With r2SCAN+U, we obtain for Bi$_2$Cu$_3$O$_8$ (P2$_1$/c, No. 14) a mean Bader effective charge Q$_B$ of Bi of 2.18 e, a mean Bader effective charge Q$_B$ of Cu of 1.26 e and a mean Bader effective charge Q$_B$ of O of -1.02 e.
Calculations on AgMn3Cr8S16 (R3m) with r2SCAN yield a mean Bader effective charge Q$_B$ of Ag of 0.48 e, a mean Bader effective charge Q$_B$ of Mn of 1.27 e, a mean Bader effective charge Q$_B$ of Cr of 1.41 e and a mean Bader effective charge Q$_B$ of S of -0.97 e.